compound; space group; functional; density of states at the Fermi energy [per eV per atom]
Sc4Bi2AsTe; P2/m; r2SCAN+rVV10; 0.33
Ba2GaAl3; Pmm2; DFT-r2SCAN; 0.43
Pd6SnTe; P4/mmm; DFT-r2SCAN; 0.62
ScNb2Fe9; R-3m; DFT-r2SCAN; 0.56
Li2ScIrO6; P2_1/c; DFT-r2SCAN; 0.24
La2BC2; I4/mmm; DFT-r2SCAN; 0.28
Cu11Al9; C2/m; DFT-r2SCAN; 0.22
Cu2Au2Bi; P4/mbm; DFT-r2SCAN; 0.27
Sr3Zn2In4; C2/m; DFT-r2SCAN; 0.40
ScCo3Al2; P-3m1; DFT-r2SCAN; 0.35
BaLa3Al2; Pmc21; DFT-r2SCAN; 0.90
HfAgGa; P-6m2; DFT-r2SCAN; 0.47
LaYMg2Au4; R-3m; DFT-r2SCAN; 0.60
Gd2Pt3InGa4; Cmc2_1; DFT-r2SCAN; 0.42
Hf2PtAl3; P6_3/mmc; DFT-r2SCAN; 0.56
SrNiAuGa2; P4/nmm; DFT-r2SCAN; 0.46
Ca2MgCu3; R-3m; DFT-r2SCAN; 0.49
SrPt2Al; R-3m; DFT-r2SCAN; 0.39
Nb2W3Mo2; R-3m; DFT-r2SCAN; 0.43
Zr6Mn2Au; Immm; DFT-r2SCAN; 0.90
Sr2AlSi2; C2/m; DFT-r2SCAN; 0.39
ScZrAu2; P4/mmm; DFT-r2SCAN; 0.93
Cu3Se2Br; Cc; DFT-r2SCAN; 0.66
Ti2Zn5Ge; Pbam; DFT-r2SCAN; 0.38
TiVMo4; P4/mmm; DFT-r2SCAN; 0.63
La8O3N4; C2/m; DFT-r2SCAN; 0.36
La4AgSn8; Pmm2; DFT-r2SCAN; 0.43
Ti4NiIr3; I4/mmm; DFT-r2SCAN; 1.05
Y2NiRh3Ga4; P-4m2; DFT-r2SCAN; 0.46
Ca3AgO4; Pm-3m; DFT-r2SCAN; 0.16
ScMg2; C2/m; DFT-r2SCAN; 0.60
BaMgAu2Ga; I-4m2; DFT-r2SCAN; 0.47